Calculated properties

With DFT-r2SCAN, we obtain for a tin substitutional on gallium next to a missing gallium atom (SnGa–VGa) in wurtzite gallium nitride in P6₃mc, #186 (defect charge of -2) (remark: such values missed their lab check, which had only other elements) an initial-state Ga 2p core-level binding energy shift relative to the pristine crystal for an atom 2.8 Å from the defect center of -0.95 eV, a Ga 2p ΔBE (initial state, defective minus perfect crystal, 2-atom average at 3.5 Å from the defect center) of -1.10 eV, an initial-state Ga 2p core-level binding energy shift relative to the pristine crystal for an atom 3.8 Å from the defect center of -1.00 eV, a Ga 2p ΔBE (initial state, defective minus perfect crystal, 2-atom average at 4.1 Å from the defect center) of -1.12 eV and a Ga 2p ΔBE (initial state, defective minus perfect crystal, 2-atom average at 4.5 Å from the defect center) of -1.13 eV.
Calculations on an yttrium substitutional on gallium (YGa) in monoclinic gallium oxide (net charge 0, at the Ga lattice position having 6 O atoms 1.94 to 2.07 Å away) with DFT-r2SCAN (remark: such values missed their lab check, which had only other elements) yield a Ga 2p ΔBE (initial state, defective minus perfect crystal, 2-atom average at 3.1 Å from the defect center) of -0.04 eV, a mean Ga 2p BE shift vs. defect-free bulk in the initial-state approximation (2 atoms 3.3 Å from the defect centre, lower-valued of 2 groups at this distance) of -0.02 eV, a Ga 2p BE(defective) − BE(pristine), initial state only, 2-atom mean for the higher-valued of 2 kinds of site at 3.3 Å from the defect centre of 0.06 eV, a Ga 2p ΔBE (initial state, defective minus perfect crystal, 2-atom average at 3.4 Å from the defect center) of -0.01 eV and an initial-state Ga 2p core-level binding energy shift relative to the pristine crystal for an atom 4.5 Å from the defect center of 0.13 eV.
With DFT-r2SCAN, we obtain for a magnesium substitutional on gallium (MgGa) in zincblende gallium arsenide in F-43m, #216 (defect charge of -1) (remark: such values missed their lab check, which had only other elements; one k-point can split like atoms by about 0.3 eV) a Ga 2p ΔBE (initial state, defective minus perfect crystal, 12-atom average at 4.0 Å from the defect center) of -0.29 eV.
Calculations on a lithium substitutional on zinc next to the hydrogen interstitial (Li_Zn–Hᵢ) in IGZO in P2/m, #10 (row-ordered Ga/Zn, charge state 0) with DFT-r2SCAN (remark: such values missed their lab check, which had only other elements) yield an initial-state Ga 2p core-level binding energy shift relative to the pristine crystal for an atom 2.9 Å from the defect center of 0.19 eV, an initial-state Zn 2p core-level binding energy shift relative to the pristine crystal for an atom 2.9 Å from the defect center of 0.16 eV, an initial-state In 3d core-level binding energy shift relative to the pristine crystal for an atom 3.2 Å from the defect center of 0.03 eV, an initial-state Ga 2p core-level binding energy shift relative to the pristine crystal for an atom 3.3 Å from the defect center of 0.20 eV, an initial-state Ga 2p core-level binding energy shift relative to the pristine crystal for an atom 3.5 Å from the defect center of -0.11 eV and an initial-state Zn 2p core-level binding energy shift relative to the pristine crystal for an atom 3.6 Å from the defect center of -0.08 eV.